{"compound": "interstitial H near the interface of HfO2/SiO2 on Si(110)", "system": "0.6 Å into Si from interface 1, upper Si(110)/SiO2 interface, 1 Si bonds at q = +1, 1 Si bonds at q = -1", "method": "HSE06", "remark": "one site in one model; its depth differs with its charge; this method missed its lab check; includes rebonding", "ΔQ (+1/-1) [amu^½ Å]": 10.5}
{"compound": "bilayer of GaSe-type GaInS2 (S-In-Ga-S from the bottom) on PtSe2 sliding from AbC AbbA to AbC BccB stacking", "system": "bottom-up stacking notation, uppercase anions, strained into a commensurate 1×1 cell", "method": "r²SCAN+rVV10", "remark": "not checked against measurements", "unit-cell parameter [Å]": 3.698, "in-plane biaxial strain of the PtSe2 layer [%]": 0.30, "biaxial strain of the GaSe-type GaInS2 (S-In-Ga-S from the bottom) layer [%]": -0.31, "magnitude of the electrostatic potential step across a lone GaSe-type GaInS2 layer on this lattice [V]": 0.418, "change in the electrostatic potential jump, upper minus lower vacuum [mV]": -73.9, "switchable 2D polarization (half the absolute change in out-of-plane dipole moment per unit area) [pC/m]": 0.327}
{"compound": "InGaZnO4 with an amorphous structure", "system": "Ga atom (bonded to 4 O; 3.51 Å from the defect) at an O vacancy with one H 4.2 Å away (charge -1; as H on metal; the missing O was bonded to 2 In, 1 Ga and 1 Zn; the metals nearest to the vacant site are In at 1.6 Å, In at 2.0 Å, Zn at 2.2 Å, Ga at 3.3 Å and Ga at 3.4 Å)", "method": "LAK on r²SCAN geometries", "remark": "such values missed their lab check; a learned potential made the glass; metals trap two of the electrons, and in HSE06 such forms are almost never as stable as charge +1", "⁷¹Ga quadrupole coupling constant (C_Q) [MHz]": -10.9}
{"compound": "gaseous B(OiPr)", "system": "name: isopropoxoboron", "method": "G0W0@ωB97X-D3(BJ)//ωB97X-D3(BJ)", "remark": "not checked against measurements", "vertical ionization energy from occupied level 11 (counted from the HOMO, degenerate levels as one) [eV]": 21.6, "vertical ionization energy from occupied level 12 (counted from the HOMO, degenerate levels as one) [eV]": 23.5, "vertical ionization energy from occupied level 13 (counted from the HOMO, degenerate levels as one) [eV]": 26.0, "vertical ionization energy from occupied level 14 (counted from the HOMO, degenerate levels as one) [eV]": 32.9}
{"compound": "α-cristobalite SiO2(101) with 4.9 single silanols per nm²", "system": "reaction O-Si(SiCl3)(OH)2* + H2O → O-Si(OH)3* + SiHCl3 (co-reactant's ligand exchange; following O-H* + Si2Cl6 → O-Si(SiCl3)Cl2* + HCl and then O-Si(SiCl3)Cl2* + H2O → O-Si(SiCl3)Cl(OH)* + HCl and then O-Si(SiCl3)Cl(OH)* + H2O → O-Si(SiCl3)(OH)2* + HCl; the grafted Si is bonded to one O of the surface; SiCl3 = trichlorosilyl), 1.63 nm² cell", "method": "HSE06-D3(BJ)//r²SCAN+rVV10 with a CCSD(T) cluster correction", "remark": "not checked against measurements", "reactant Ead (negative for exothermic adsorption) [eV]": -0.76, "reaction energy with reactants and products at infinite separation [eV]": -1.03, "relative energy of the adsorbed product state before desorption (separated reactants = 0) [eV]": -1.63, "energy required to desorb the gaseous product [eV]": 0.60}
{"compound": "single Ti atom adsorbed at an A-type, square-microfaceted step of Os(0001)", "method": "transition-state theory on PBEsol with r²SCAN+rVV10's prefactor", "remark": "the same calculation in r2SCAN+rVV10 missed its lab check on barriers", "Γ_hop per path on the terrace at 25 °C [s⁻¹]": 710000, "Γ_hop per path on the terrace at 100 °C [s⁻¹]": 1.6e+07, "Γ_hop per path on the terrace at 250 °C [s⁻¹]": 5.5e+08, "Γ_hop per path on the terrace at 400 °C [s⁻¹]": 4e+09}
{"compound": "monoclinic O2Zr", "system": "zirconium-site cobalt (Co_Zr), charge -2, spin 3/2, about C1 symmetry, nucleus: Zr with 7 O at 1.97 to 2.34 Å, 3.85 Å from the atom with the most spin", "method": "HSE06", "remark": "not checked against measurements", "e²qQ/h (⁹¹Zr) [MHz]": -23.0, "quadrupole asymmetry parameter": 0.41}
{"compound": "polar orthorhombic (Pca21) HfO2 with Y on 6.25% of the cation sites and Nb on 6.25% of the cation sites", "system": "(001) film at 0% biaxial strain, one quasi-random Hf28Y2Nb2O64 cell, uniform polarization reversal through the tetragonal structure", "method": "PBEsol", "remark": "the same calculation in r2SCAN+rVV10 missed its lab check; real films switch at far lower fields", "forward intrinsic coercive field (maximum-slope estimate from the switching path) [MV/cm]": 14.5, "Ec (intrinsic, max. path slope, backward) [MV/cm]": 15.5}
{"compound": "α-Ga2O3 (R-3c) with 1.56 % of the Ga atoms substituted by Sb, i.e. 6.5×10²⁰ Sb per cm³", "system": "periodically repeated neutral dopants, lattice constants fixed at the undoped r2SCAN values, no SOC", "method": "r2SCAN", "remark": "not checked against measurements; the conduction band edge is ill-defined", "dopant-induced shift of the lowest CBM sublevel [eV]": -1.088, "spectral weight of the lowest CBM-derived level [%]": 23, "E(2nd-lowest split CBM level, doped) − E_CBM(undoped) [eV]": 0.236, "unfolded spectral weight of the second-lowest component of the split conduction band minimum [%]": 77}
{"compound": "rutile GeO2 (P42/mnm) doped with Ce on 2.08% of the Ge sites (7.5×10²⁰ cm⁻³)", "system": "neutral dopant array, unrelaxed cell (undoped r2SCAN lattice), site symmetry mmm, SOC off", "method": "TASK on r²SCAN geometries", "remark": "the same calculation in HSE06 missed its lab check; another form is close in energy, and other methods may prefer it; other states lie between the host-like edges", "calculated Eg(doped) − Eg(undoped), taken between host-like band edges [eV]": 0.128}
{"compound": "exit-channel complex of the gas-phase WOCl4 + GeH3 → WOCl3 + GeH3Cl abstraction", "system": "total electron spin 1/2", "method": "PW6B95-D3(BJ)//ωB97X-D3(BJ)", "remark": "not checked against measurements; strong spin-orbit coupling is left out", "relative enthalpy at 298 K (vs. separated reactants) [kJ/mol]": -171.1}
{"compound": "HfO2", "space_group": "Pca21", "system": "F on O's site next to Sc on Hf's site, charge +1, spin 1/2, on the O site with 3 Hf at a mean 2.10 Å, about C1 symmetry", "method": "HSE06", "remark": "a lower, rearranged state exists; the electron may be partly the host's own", "net unpaired spin on all fluorine atoms combined [electrons]": 0.00, "net unpaired spin on all hafnium atoms combined [electrons]": -0.03, "net unpaired spin on all oxygen atoms combined [electrons]": 1.04, "net unpaired spin on all scandium atoms combined [electrons]": -0.01}
{"compound": "B3 AlAs", "system": "missing arsenic atom (v_As), net magnetization 1 μB (q = +2), 0 μB (q = +1)", "method": "HSE06", "remark": "one charge is never the lowest (negative U); such barriers missed their lab check, and real ones can be far lower", "hole capture barrier Eb (classical, CCD, initial charge state q = +1) [eV]": 0.10}
{"compound": "beta-Ga2O3", "space_group": "C2/m", "system": "gallium-site iridium (Ir_Ga), 1 × 10²⁰ charge-neutral defects per cm³ on octahedral gallium sites, mean over crystal directions", "method": "r²SCAN + T-matrix and Boltzmann transport", "remark": "this method missed its lab check", "LTC at 300 K with a 20 nm boundary MFP [W m-1 K-1]": 5.74, "LTC at 300 K with a 100 nm boundary MFP [W m-1 K-1]": 9.20, "LTC at 300 K with a 1000 nm boundary MFP [W m-1 K-1]": 13.8}
{"compound": "SiH3Cl(ads) → SiH2Cl(ads) + H(ads) on MoSi2(112) (tetragonal, Si termination, Br precoverage 6.5 nm⁻²)", "system": "periodic surface cell of 1.24 square nanometres", "method": "r²SCAN+rVV10//rev-vdW-DF2", "remark": "the same calculation in rev-vdW-DF2 missed its lab check on clean surfaces' barriers; the surface itself rearranges; the layer has a lower arrangement that the search missed; the barrier may be too high, as the path starts above the reactants' lowest state; the layer rearranges into a higher form than its reference, and a lower one may exist", "forward barrier Ea,fwd, referenced to the adsorbed reactant [eV]": 0.93}
{"compound": "one He atom on free-standing graphene with a four-atom hole (one C and its three neighbours)", "system": "at the equilibrium physisorption geometry", "method": "r²SCAN+rVV10", "distance along the surface normal from the sheet mid-plane [Å]": 2.55, "lateral distance d_lat to the centre of the defect [Å]": 0.03, "He Bader charge [e]": -0.01, "nearest-neighbour He(guest)–C(sheet) separation [Å]": 3.39, "displacement of the most displaced sheet atom [Å]": 0.00, "net spin moment [μ_B]": 1}
{"compound": "indium gallium oxide (amorphous, 1 In per 5 Ga)", "system": "O atom (neighbours Ga at 1.88 Å (which has 5 O), Ga at 1.91 Å (5 O), Ga at 1.95 Å (5 O)), quenched structure 8, no defects, broadening of 1 eV, energy axis shifted so the ZnO peak matches experiment", "method": "r²SCAN with half a core hole", "remark": "such values missed their lab check; a learned potential made the glass", "O K-edge absorption onset at a cross section of 0.25 Mb [eV]": 532.43, "O K-edge XAS centroid (528–548 eV) [eV]": 539.62, "photon energy of the 1st of 3 absorption maxima at the oxygen K edge [eV]": 534.6, "O K-edge XAS peak position (peak 2 of 3) [eV]": 539.1, "oxygen K-edge NEXAFS peak position (3rd peak out of 3) [eV]": 542.8}
{"compound": "a (111) superlattice of perovskite BaTiO3 and CaTiO3", "system": "1 and 1 cation planes in turn, stress-free, space group R3, pseudocubic axes a ≤ b ≤ c", "method": "LDA", "remark": "the same calculation in r2SCAN+rVV10 missed its lab check; the cell is polar, so this may be a frozen ferroelectric's response", "soft phonon frequency for polarization along a [cm⁻¹]": 116, "ω_soft (E ∥ b) [cm⁻¹]": 116, "wavenumber of the soft transverse optical phonon polarised along c [cm⁻¹]": 116, "proportion of the ionic dielectric response along a arising from the soft phonon": 0.13, "fraction of the b-axis ionic permittivity due to the soft mode": 0.13, "relative contribution of the soft mode to the lattice dielectric constant along c": 0.13}
{"compound": "TiN (100) surface, no adsorbates", "system": "etch step O2(g) → 2 O (each on 1 Ti) (O2 breaking its O-O bond), in-plane supercell area: 1.16 nm2", "method": "rev-vdW-DF2//r²SCAN+rVV10", "remark": "not checked against measurements", "activation energy from the adsorbed state [eV]": 0.21, "ΔETS (relative to the separated reactants) [eV]": -2.84, "reverse barrier [eV]": 2.84}
{"compound": "gaseous GaMe2(OiPr)", "system": "name: isopropoxodimethylgallium", "method": "G0W0@ωB97X-D3(BJ)//ωB97X-D3(BJ)", "vertical ionization energy from occupied level 1 (counted from the HOMO, degenerate levels as one) [eV]": 9.8}
{"compound": "clean Si(100)-p(2×2) with buckled dimers", "system": "Cl atom (in Cl3Mo; bonded to Mo) of reacted MoCl5 (split into Cl3Mo (on Si) and 2 × Cl (on Si)), surface coverage 0.85 nm⁻²", "method": "r²SCAN on r²SCAN+rVV10 geometries", "remark": "other products may be lower", "initial-state Bader charge of Cl (no core hole) [e]": -0.50, "net Bader charge of the core-ionized chlorine atom, core-hole charge included [e]": 0.08, "gain in QTAIM electron population of the adsorbate due to the core hole (exaggerates the charge transfer)": 0.56}
{"compound": "TiB2", "space_group": "P6/mmm", "system": "Ca migration by the vacancy mechanism, on Ti's site, paired with a vacancy of Ti, rich limits set by the pure elements or spontaneous vacancies, ignoring other compounds", "method": "RPBE on r²SCAN geometries", "remark": "the same calculation in r2SCAN missed its lab check; may not be converged with the cell's size; diffusion in real samples may be far faster", "diffusion activation energy at the equilibrium vacancy concentration under Ti-rich conditions [eV]": 10.73, "diffusion activation energy at the equilibrium vacancy concentration under B-rich conditions [eV]": 7.62}
{"compound": "free-standing fluorite (Fm-3m) CeO2(111) slab with 6 cation layers", "system": "unpassivated slab, 1×2 in-plane supercell, 2 La in place of Ce and 1 missing O per 102 Å², dopants in the second cation plane", "method": "LDA on r²SCAN+rVV10 geometries", "remark": "the same calculation in r2SCAN+rVV10 missed its lab check", "segregation energy relative to the film center (negative if favorable) [eV per La]": -0.215}
{"compound": "hydrogen interstitial (H_i) in amorphous Sn-Zn oxide with Sn:Zn = 1:2", "system": "mean over sites, EF = E_CBM, vs. ½H2", "method": "DD-PBE0", "remark": "a learned potential made the glass; not checked against measurements", "formation energy in charge state +1 [eV]": -0.36}
{"compound": "gallium zinc oxide (amorphous, 1 Ga per 2 Zn)", "system": "O atom (of a hydroxyl; neighbours Ga at 1.89 Å (which has 4 O), Zn at 2.03 Å (4 O); H at 0.999 Å; 1.0 Å from the defect) at interstitial H (charge +1; as a hydroxyl; nearest metals Ga at 2.4 Å, Zn at 2.4 Å, Zn at 2.5 Å, Zn at 2.9 Å and Zn at 3.0 Å)", "method": "r²SCAN with a full core hole", "remark": "such values missed their lab check; a learned potential made the glass; includes a lasting rearrangement of the glass", "O K-edge onset energy relative to that of the same atom in the defect-free cell [eV]": 1.15, "defect-induced shift of the same atom's O K-edge absorption centroid [eV]": 1.20}
{"compound": "fluorinated α-phase Al2O3(0001) with 10.2 F per square nanometre", "system": "reaction Al* + F* + CF3COOH(g) → Al(CF3COO)* + HF(g) at a top Al atom (originally bonded to 3 F and 3 O), rebuilt surface, 1.37 nm² simulation cell", "method": "r²SCAN+rVV10", "remark": "not checked against measurements; the surface has many rebuilt forms, and lower ones may exist", "ΔE of ligand uptake [eV]": -0.99}
{"compound": "gaseous HfH2F2", "system": "name: difluorodihydridohafnium", "method": "G0W0@ωB97X-D3(BJ)//ωB97X-D3(BJ)", "remark": "not checked against measurements", "vertical ionization energy from occupied level 1 (counted from the HOMO, degenerate levels as one) [eV]": 11.4, "vertical ionization energy from occupied level 2 (counted from the HOMO, degenerate levels as one) [eV]": 12.2, "vertical ionization energy from occupied level 3 (counted from the HOMO, degenerate levels as one) [eV]": 15.5, "vertical ionization energy from occupied level 4 (counted from the HOMO, degenerate levels as one) [eV]": 15.8, "vertical ionization energy from occupied level 5 (counted from the HOMO, degenerate levels as one) [eV]": 16.4, "vertical ionization energy from occupied level 6 (counted from the HOMO, degenerate levels as one) [eV]": 36.2}
{"compound": "CuCl adsorbed on Al/Cu-terminated θ-CuAl2(101)", "method": "r²SCAN+rVV10//rev-vdW-DF2", "remark": "the same calculation in rev-vdW-DF2 missed its lab check on binding energies", "Gibbs adsorption energy within the harmonic approximation at 200 °C and 10 Pa [eV]": -2.82, "Gibbs adsorption energy within the harmonic approximation at 300 °C and 10 Pa [eV]": -2.58, "Gibbs adsorption energy within the harmonic approximation at 400 °C and 10 Pa [eV]": -2.35}
{"compound": "cubic SrTiO3", "space_group": "Pm-3m", "system": "interstitial Li", "method": "DD-RSH-CAM", "remark": "a lower state may be missing; this method missed its lab check", "highest thermodynamically stable charge state [e]": 1, "lowest stable charge state [e]": 0.00}
{"compound": "amorphous-phase TiSi2O6", "system": "one Kr atom, at one cell's bottleneck, in a ring of 3 Ti, 4 Si and 7 O atoms, centred 2.19 Å from the nearest atom of the undisturbed glass, closest contact Kr to O 2.66 Å", "method": "r²SCAN on r²SCAN+rVV10 geometries", "remark": "not checked against measurements; a learned potential made the glass; counted from a lower form of the glass", "diffusion energy barrier ΔE_diff (top of the easiest pathway through the glass, with the lowest-energy site as zero) [eV]": 1.94}
{"compound": "indium gallium oxide (amorphous, 2 In per 1 Ga)", "system": "O atom (bonded to 3 In and 1 Ga; 3.78 Å from the defect) at an O vacancy holding one H (charge +1; as H on metal; the missing O was bonded to 4 In; nearest metals In at 2.0 Å, In at 2.2 Å, In at 2.3 Å, In at 2.6 Å and In at 3.6 Å)", "method": "r2SCAN", "remark": "not checked against measurements; a learned potential made the glass; without the cell's charged background, about 0.2 eV higher per unit of positive charge; with the core hole its sign may differ", "O 1s binding energy shift without final-state effects, relative to the O average in the defect-free film [eV]": 0.16, "ΔEB(O 1s, initial state) with respect to the same site in the defect-free cell [eV]": 0.08}
{"compound": "gallium zinc oxide (amorphous, 1 Ga per 5 Zn)", "system": "Ga atom (bonded to 4 O; 3.60 Å from the defect) at an O vacancy holding one H (charge +1; as H on metal; the missing O was bonded to 2 Ga and 1 Zn; nearest metals Ga at 1.7 Å, Zn at 2.0 Å, Ga at 2.9 Å, Zn at 3.1 Å and Ga at 3.4 Å)", "method": "r2SCAN", "remark": "not checked against measurements; a learned potential made the glass; without the cell's charged background, about 0.2 eV higher per unit of positive charge; with the core hole its sign may differ", "Ga 1s binding energy shift without final-state effects, relative to the Ga average in the defect-free film [eV]": 0.27, "ΔEB(Ga 1s, initial state) with respect to the same site in the defect-free cell [eV]": 0.13}